[TM] Ga2AlP2Sb in I-4m2, external pressure of 4.5 GPa (remark: doubtful: the cell may not be fully relaxed): volume = 21.5 Å³ per atom